crystal, symmetry, case, functional, remark, result
MgNbPt₂, P4/mmm, "(110)-oriented surface, film thickness 10.1 Å", r2SCAN+SOC, -, work function 4.42 eV
Cu2SiGeO6, Pmm2, -, LAK, -, theoretical band gap 0.00 eV
Ti₂MoPd, P4/mmm, "W atom occupying a Mo lattice site, site fraction 1/8", optB86b-vdW, -, density of states within about 0.4 eV of the Fermi level 0.770 states/eV per atom
Ca₂ScAg₃, P4/mmm, -, r²SCAN, -, formation energy -0.27 eV/atom
Pt₄AgCu₅, P4/mmm, -, optPBE-vdW, -, density of states within about 0.2 eV of the Fermi level 0.663 states/eV per atom
ScMnGe, P4/nmm, "(100)-oriented surface, film thickness 9.5 Å", HSE, -, theoretical band gap 0.00 eV
LaPt₃Sb, I4mm, "(100)-oriented surface, film thickness 6.2 Å", r2SCAN+D3(BJ), -, density of states within about 0.2 eV of the Fermi level 0.507 states/eV per atom
HfTiAuCu, P4mm, "(110)-oriented surface, film thickness 6.9 Å", MACE-MPA-0 (machine-learned potential), -, surface energy 1.48 J/m2
Mo3S2Se4, -, "As substituting for S (site 2 of 2) in a sheet, 25% As", r²SCAN, -, height between the outermost atoms 3.368 Å; mean distance from the doped site to its 3 nearest neighbours 2.531 Å; change in area per atom 1.567 %
IrRhAl4, C2/m, "(010) surface, 5.4 Å film", vdW-DF3-opt2, doubtful: it includes the strain energy of another functional's geometry, surface energy 2.39 J/m2
La₄Ir₂Rh, C2/m, -, GGA-PBEsol, -, bulk modulus 64 GPa
Y₂Ni₂Sn, P4/mbm, "(100)-oriented surface, film thickness 3.6 Å", r²SCAN, -, theoretical band gap 0.00 eV
BaYCo₄P₄, P4/mmm, -, PBEsol+SOC, -, density of states within about 0.2 eV of the Fermi level 0.745 states/eV per atom
GeS₂, Fdd2, "(010)-oriented surface, film thickness 15.0 Å", GGA-PBEsol, -, surface energy 0.26 J/m2
delafossite PdCoO2, R-3m, "Ni substituting for Co, 1 in 7", HSE, -, density of states within about 0.4 eV of the Fermi level 0.077 states/eV per atom; spin polarisation near the Fermi level 7.22 %; net spin moment of the cell 2.056 μB; largest spin moment on one atom 1.690 μB
ordered In₀.₈Ga₀.₂As, I4̄, "(100)-oriented surface, film thickness 19.0 Å", MS0, -, electron affinity 3.81 eV